Computed values

* substitutional niobium on an tungsten site in a-Ta40W35Si25, unweighted average over sites: RPBE on r²SCAN geometries (remark: not checked against measurements; a learned potential made the glass; only 2 sites gave a value; sites were chosen for an easy hop of the host's atom) binding energy to a neighbouring W vacancy (positive if they attract) 0.00 eV, barrier to hop into a neighbouring W vacancy 1.11 eV, activation energy of the vacancy hop relative to W's own (barrier difference less binding) -0.32 eV